Computed values

Q: What does SevenNet-0 (machine-learned potential) give for Zr2CO [Pmma, orthorhombic]?
A: The compression modulus is 163 GPa.

Q: What does r2SCAN give for tetragonal lead(II) titanate (remark: doubtful: two programs disagree under PBEsol)?
A: The compression modulus is 70 GPa.
In the lab, PbTiO3 (P4mm) shows a bulk modulus of 82.4 GPa (tetragonal perovskite, 298 K, Birch-Murnaghan fit with K0' fixed at 4, high-pressure X-ray diffraction).